Computed values

C1 (CaF2-type) CoSi2 with Cu substituted on Co sites at the Σ11 (113)[1-10] symmetric tilt grain boundary, one solute atom per 0.94 nm² by PBEsol (remark: not checked against measurements) => ΔE_seg for the lowest-energy segregation site, bulk CoSi2 substitutional reference (negative = attractive) -0.04 eV